A Ni interstitial defect in diamond cubic Si in Fd-3m, #227 (neutral) was studied in PBEsol (partly with r²SCAN force constants) + T-matrix (remark: not checked against measurements; rough, as an atom is too loosely held to be harmonic), where its lowest resonance frequency of phonon scattering from scattering phase shifts, sharp and broad resonances alike equals 1.6 THz.
the reaction Ni(dmap)2* → Ni(dmap)* + dmap* on Al/Ni-terminated NiAl(110) precovered with 4.9 C2H5 per nm² (1.64 nm² cell, dmap: 1-dimethylamino-2-propoxide) was studied in harmonic transition-state theory on rev-vdW-DF2 (remark: this method missed its lab check on clean surfaces' barriers; the layer rearranges into a higher form than its reference, and a lower one may exist; any barrier to entering the layer is left out; the saddle is mainly another motion than the bond's breaking; may be too fast, as any rise to the separated fragments isn't counted; DFT didn't follow the whole path), where its base-10 logarithm of the reaction probability per incident gas molecule at 300 °C, if not blocked by the layer equals -8.1.
Within r2SCAN, an excess helium atom in a-Ti42Si8N50 (in one cell, at the most stable site, with nearby atoms Ti 2.34, N 2.48, N 2.56, N 2.57, Ti 2.57, N 2.69 Å away, without zero-point energy) (remark: not checked against measurements; a learned potential made the glass) is found to have an E_s at the lowest-energy site per atom, relative to gas-phase He of 0.48 eV.
Lu at the Hf position next to Y at the Hf position in m-HfO2 (charge -1, spin 1/2, about C1 symmetry, nucleus: Lu with 7 O at 2.16 to 2.29 Å, part of the defect, 2.24 Å from the atom with the most spin) was studied in r²SCAN on HSE06 geometries (remark: this charge is never the stable one), where its site spin magnetisation (Voronoi-cell integration) equals 0.009 electrons.